DFT results

1. gas-phase reaction InMe2(GeH3) → InMe2 + GeH3: a collision-limit estimate on ωB97M-V//PBE0-D3(BJ) (remark: not checked against measurements) maximum possible log10 k∞ at 200 °C, k∞ in s⁻¹ -10.3, maximum possible log10 k∞ at 300 °C, k∞ in s⁻¹ -5.4, maximum possible log10 k∞ at 400 °C, k∞ in s⁻¹ -2.0
2. C-substituted 2H-MoTe$_2$ (P63/mmc, 2.08% of Te replaced, N_C = 5.4×10²⁰ cm⁻³), bulk layered material, ordered neutral dopants, lattice constants fixed at pristine r2SCAN+rVV10 values, SOC neglected: TASK on r2SCAN+rVV10 geometries (remark: not checked against measurements) calculated VBM-referenced mean energy of the in-gap impurity band (IB) 0.89 eV, calculated offset from the valence band maximum to the bottom of the in-gap dopant band 0.85 eV, calculated upper edge of the in-gap impurity band relative to the VBM 0.96 eV, fractional occupation of the impurity band in the band gap 0.0 %, C site-projected character of the impurity band (IB) within the bandgap 9 %, weight on the first coordination shell of C of the impurity band (IB) within the bandgap 11 %
3. CHCHCCH* → CHCCH* + CH* on the Mo/Si-terminated tetragonal MoSi$_2$(110) surface: optB88-vdW//rev-vdW-DF2 (remark: the same calculation in rev-vdW-DF2 missed its lab check) activation barrier relative to the adsorbed reactant 1.55 eV
4. amorphous GaZnO_x (Ga/Zn = 1/5), O atom (bonded to 4 Zn; 3.95 Å from the defect) at an O vacancy holding one H (charge -1; as H on metal; the missing O was bonded to 1 Ga and 3 Zn; nearest metals Ga at 1.6 Å, Zn at 1.7 Å, Zn at 2.1 Å, Zn at 2.2 Å and Zn at 3.0 Å): HSE06 on r2SCAN geometries (remark: such values missed their lab check; a learned potential made the glass; it may ionize in a larger cell; metals trap two of the electrons, and in HSE06 such forms are almost never as stable as charge +1) C_Q (e²qQ/h) of ¹⁷O 2.52 MHz